We ran optB88-vdW on a neutral Pd-on-Y antisite in YPdSn [P31m] (27-atom cell, from the pure elements) (remark: doubtful: it includes the strain energy of another functional's geometry) and found that its formation energy is 2.41 eV.

We ran DFT-HSE06 on the (100) surface of MnCo3 [I4/mmm] (5.2 Å film) and found that its density of states within about 0.2 eV of the Fermi level is 0.197 states/eV per atom, its spin polarisation near the Fermi level is 9.01 % and its largest spin moment on one atom is 4.114 μB.

We ran DFT-r2SCAN on a substitutional Sn impurity at the Nb site in double perovskite Sr2AlNbO6 (sublattice concentration 1/4) (remark: doubtful) and found that its calculated widest gap near the Fermi level is 3.479 eV and its calculated gap between filled and empty levels is 0.000 eV.

We ran r2SCAN+rVV10 on the (11-20) surface plane of Zr2TaSiC4 [No. 156] (8.5 Å thick) and found that its work function is 3.25 eV.

We ran DFT-r2SCAN on the (10-10) surface plane of TaCrGe [No. 189] (17.4 Å thick) (remark: doubtful) and found that its work function is 4.39 eV.

We ran DFT-r2SCAN on Mn5Fe [No. 1] and found that its lattice constant a is 2.449 Å, its lattice constant b is 4.649 Å, its lattice constant c is 5.810 Å, its density is 8.881 g/cm³, its mean distance to the nearest neighbour is 2.400 Å and its mean distance from Fe to its 12 nearest neighbours is 2.433 Å.

We ran DFT-HSE06 on a substitutional Pb impurity at the Ti site in cubic TiAl3 (dopant: Pb, 25%) and found that its density of states within about 0.4 eV of the Fermi level is 0.376 states/eV per atom.

We ran PET-OMat-S (machine-learned potential) on a substitutional Ta impurity at the Nb site in monoclinic AlNbO4 [No. 12] (sublattice concentration 1/6) and found that its substitution energy is -1.07 eV.

We ran HISS on the (110) surface of Ti2Rh [I4/mmm] (8.6 Å film) (remark: doubtful: it includes the strain energy of another functional's geometry) and found that its surface energy is 2.48 J/m2.

When MgBrAt [C2/m] is calculated with DFT-PBEsol (remark: doubtful: it includes the strain energy of another functional's geometry), the formation energy is -1.33 eV/atom.

When Ti2CoNiPt4Al4 [Cm] is calculated with EAM (force field), the bulk modulus is 160 GPa.

We ran DFT (LDA) on the (100) surface plane of Y5SiSe5 [No. 12] (18.2 Å thick) and found that its density of states within about 0.2 eV of the Fermi level is 0.309 states/eV per atom.

When neutral Nb on the Pd site in Ta2Nb5Pd [No. 139] (32-site supercell) is calculated with DFT-r2SCAN, the density of states within about 0.4 eV of the Fermi level is 1.046 states/eV per atom.

When the (001) surface of K2IrCl2Br4 [C2/m] (11.7 Å film) is calculated with DFT-PBEsol, the work function is 5.80 eV.

When the (110) surface plane of ScTe [No. 129] (5.6 Å thick) is calculated with BEEF-vdW, the density of states within about 0.2 eV of the Fermi level is 0.758 states/eV per atom.

When the (001) surface plane of Sr3AgIn [No. 63] (5.6 Å thick) is calculated with r2SCAN+D3(BJ)-ATM, the work function is 2.74 eV.